rock-salt barium telluride in Fm-3m, no. 225 (+2.4% uniaxial strain along [001]) was studied in PBEsol, where its lowest q = 0 optical phonon frequency ν_opt (minus sign if imaginary) equals 77.16 cm⁻¹, its average high-frequency dielectric constant equals 6.221 and its isotropically averaged refractive index n(λ → ∞) equals 2.494. Experimentally, unstrained BaTe (Fm-3m) has a refractive index of 2.44 (at 589 nm). Experimentally, unstrained BaTe (rock-salt, Fm-3m) has an electronic permittivity of 5.3. Ba2HgAl2O6 in R-3m, no. 166 was studied in HSE06@PBE, where its calculated E_g^dir equals 2.534 eV. Within PBE, TaNbS5 in Imma, no. 74 (at 1.5 GPa) (remark: doubtful: the average over energy may be far from the value at the Fermi level itself, and can even change the other way) is found to have a density of electronic states g(E) within roughly 0.4 eV on either side of the Fermi level of 0.419 states/eV per atom. Within PET-MAD-S 1.6 (machine-learned potential), InAl5As2Sb4 in P3m1, no. 156 is found to have an average volume per atom of 28.2 Å³ per atom. Within PBEsol, BaMoS3 in P63/mmc, no. 194 (+1.6% biaxial strain in the (11-20) plane) is found to have a strain along the (11-20) plane normal of -1.027 %. ZnSO4 (anhydrous zinc sulfate) in I-4, no. 82 was studied in PBE, where its calculated E_g^dir equals 5.278 eV. Within optB88-vdW, fluorite-type nickel disilicide (+3% biaxial strain in the (110) plane) is found to have a density of electronic states g(E) within roughly 0.2 eV on either side of the Fermi level of 0.310 states/eV per atom and a mean Fermi velocity ⟨v_F⟩ of 6.597 10⁵ m/s. Within PET-OMAD-S (machine-learned potential), In4Ga2AsSb5 in P3m1, no. 156 is found to have a C44 of 18.71 GPa. Zn3S2Se in C222 (-1.2% uniaxial strain along [010]) was studied in PET-MAD-S 1.6+D3(BJ) (machine-learned potential), where its strain energy E_s equals 0.831 meV per atom and its axial stress under uniaxial loading (tensile positive) equals -1.215 GPa. Sn2Zn2S3Se in P3m1, no. 156 was studied in LDA, where its heat of formation equals -0.50 eV/atom. CsCl-type silver(I) chloride was studied in PBE, where its D_calc equals 5.909 g/cm^3, its mean distance to the closest neighbouring atom equals 2.969 Å, its unit-cell edge length a equals 3.428 Å and its minimum pair distance r_min around Ag sites equals 2.969 Å. When AgCl (cerargyrite, Fm-3m) is measured, the density is 5.56 g/cm³ (given as specific gravity). GaAlN2 in Pm, no. 6 (+2.4% biaxial strain in the (010) plane) was studied in PBEsol (remark: doubtful), where its orientationally averaged effective hole mass (harmonic average) equals 0.597 m_0.